DFT results

At the r2SCAN+rVV10 level, C7H13NO2S2 [P21, monoclinic] shows a density-of-states mass of conduction electrons of 7.0 m_e, an effective density of states for electrons at T = 300 K of 4.7e+20 cm⁻³, an energy separation between the two lowest conduction bands of 0.00 eV, a hole mass of 4.2 m_e, a m*_DOS,h of 5.6 m_e and an effective density of states in the valence band at 300 K of 3.4e+20 cm⁻³.

According to HSE06, MgRhF6 [P312] has a calculated bandgap energy of 2.2 eV.